First-principles data

With r²SCAN, we obtain for LuNb2Al4 (I4/mmm) (+3% biaxial strain in the (001) plane, other dimensions held) a mean density of states in a window of roughly ±0.2 eV centred on EF of 0.467 states/eV per atom, a strain energy of 29.37 meV atom⁻¹ and an average in-plane stress (tensile positive) of 7.998 GPa.
Calculations on ZnLaCa (I4mm) (+0.8% uniaxial strain parallel to [100]) with GGA-PBEsol yield a mean density of states in a window of roughly ±0.2 eV centred on EF of 0.826 states/eV per atom, a mean Fermi speed of 2.875 10⁵ m/s, a strain energy of 0.272 meV atom⁻¹ and a uniaxial tensile stress (negative in compression) of 0.375 GPa.
Calculations on Pb2Li2YCa (P-3m1) (with the lattice vectors of CaYLi2Sn2) with LDA yield a mean density of states in a window of roughly ±0.2 eV centred on EF of 0.467 states/eV per atom.
With r²SCAN, we obtain for Ir4Zr3HfCa2 (C222) a mean density of states in a window of roughly ±0.2 eV centred on EF of 0.690 states/eV per atom.